According to DFT (r2SCAN), NiCo₃Mn₄ in P4/mmm has an energy of formation of -0.18 eV per atom. According to r2SCAN+rVV10, Sr5Ga2Bi6 in Pbam has an energy of formation of -0.81 eV per atom.